DFT results

alpha-PtO2 (P6_3mc, no. 186), 2D slab, 3-layer-thick film by PBE+D3(BJ) -> mean nearest-neighbour distance 2.046 Å, thickness d from the bottommost to the topmost atom 10.42 Å, mean interlayer spacing ⟨d⟩ 4.263 Å